Computed values

HSE06 hybrid DFT gives Au3IrI6 (R-3) a calculated lowest direct bandgap of 2.37 eV.